Calculated properties

When a V_O carrying 2 extra H atoms near the Al2O3 interface with cation-terminated In0.5Ga0.5As(001) (0.1 Å into the In0.5Ga0.5As from interface 1, the upper cation-terminated (001) face of In0.5Ga0.5As against Al2O3) is calculated with TASK (remark: one site in one model; a metastable level in HSE06; the same calculation in HSE06 missed its lab check), the E_t − E_v (+2/+1), In0.5Ga0.5As is 0.60 eV.